formula & system & functional & remark & initial-state Zn 1s binding-energy shift (relative to its element's mean in the defect-free film) [eV] & initial-state Zn 1s binding-energy shift (relative to the same atom without the defect) [eV] \\
\hline
amorphous InGaZnO$_{4}$ & Zn atom (bonded to 4 O; 4.00 Å from the defect) at an O vacancy holding one H (charge -1; as H on metal; the missing O was bonded to 1 In, 1 Ga and 2 Zn; nearest metals Ga at 1.7 Å, Zn at 2.0 Å, Zn at 2.4 Å, In at 3.1 Å and Ga at 3.2 Å) & r2SCAN & not checked against measurements; a learned potential made the glass; it may ionize in a larger cell; metals trap two of the electrons, and in HSE06 such forms are almost never as stable as charge +1; without the cell's charged background, about 0.2 eV higher per unit of positive charge; with the core hole its sign may differ & -0.32 & 0.17 \\